First-principles data

We ran r2SCAN+rVV10 on the reaction Si3H8(g) → SiH(SiH3)2* + H* (dissociative adsorption) at the two atoms of the upper terrace's last dimer (bare Si and bare Si) on rebonded SB steps on clean Si(001)-(2×1) (cell cross-section 4.73 nm² parallel to the surface) (remark: the steps were kept buckled, though a level form with spins is lower in some methods) and found that its d_Si-Si (new bond, final state) is 2.35 Å and its length of the newly formed H-Si bond in the product is 1.49 Å.